DFT results

Task: estimate the r2SCAN+rVV10 on rescaled r2SCAN geometries result for the bound vacancy–bromine pair in Al (aluminum) (space group Fm-3m, #225) (Br in 12-fold Al coordination) (remark: not checked against measurements; the small cell strains the interstitial, raising its energy).
Answer: interstitial Br–vacancy binding energy without zero-point correction (positive = attractive) 3.52 eV and trapping energy of interstitial bromine at the vacancy (positive if trapping is favourable, including r2SCAN zero-point energy) 3.54 eV